Computed values

At the HSE06 hybrid DFT level, a complex of a substitutional selenium impurity and a substitutional tellurium impurity in diamond cubic Si [Fd-3m] (charge +1, spin 1/2, about C3v symmetry, nucleus: Si with 3 Si at 2.33 to 2.34 Å and 1 Se at 2.41 Å, with the most spin, mean of 3 alike) (remark: probably depends on the cell's size; sensitive to the k-mesh; the isotropic part lacks core polarization) shows a Fermi-contact hyperfine coupling a for silicon-29 of -22.5 MHz and a ²⁹Si dipolar hyperfine coupling T (A∥ = a_iso + 2T) of -10.6 MHz.
According to PBEsol on HSE06 geometries, Ga on Si's site next to S on C's site in 4H-SiC [P63mc] (4H polytype, charge 0, spin 1/2, on the hexagonal site of C and the hexagonal site of Si, about C1 symmetry, nucleus: Si with 3 C at 1.83 to 1.84 Å and 1 S at 2.19 Å, with the most spin) (remark: may not be the lowest state of this charge; the cell is far too small for this state; sensitive to the k-mesh; the isotropic part lacks core polarization) has a Fermi-contact hyperfine coupling a for silicon-29 of -22.0 MHz and a ²⁹Si dipolar hyperfine coupling T (A∥ = a_iso + 2T) of -11.5 MHz.